1. [Ce(CO₃)(H₂O)₇]+ in water, capped square antiprismatic, doublet, ligand bound by 2 O; ligand, in any protonation state: carbonate: B3LYP-D4/C-PCM with 12 explicit outer waters mean bond length from Ce to the ligand's O 2.529 Å, mean bond length from Ce to water 2.648 Å, number of hydrogen bonds donated to the outer waters 13, number of hydrogen bonds accepted from the outer waters 9